Task: estimate the DFT (PBEsol) result for tetragonal AlInP₂ (P4̄m2) (-1.5% biaxial strain in the (100) plane).
Answer: ΔE vs. the undeformed cell 4.758 meV atom⁻¹ and ⟨σ∥⟩ (tension positive) -2.242 GPa

Q: What does DFT (LDA) give for tetragonal Pd₃Co (P4/mmm) (+1% biaxial strain in the (001) plane) (remark: doubtful)?
A: The ΔE vs. the undeformed cell is 1.928 meV atom⁻¹.

Q: What does r2SCAN+D3(BJ) give for trigonal MgRaPH (P3m1) (-0.5% biaxial strain in the (0001) plane)?
A: The ΔE vs. the undeformed cell is 0.415 meV atom⁻¹ and the ⟨σ∥⟩ (tension positive) is -0.590 GPa.

Task: estimate the r2SCAN+SOC result for tetragonal BiAgF₄ (I4₁/amd) (+2.4% biaxial strain in the (001) plane).
Answer: ΔE vs. the undeformed cell 6.277 meV atom⁻¹ and ⟨σ∥⟩ (tension positive) 2.730 GPa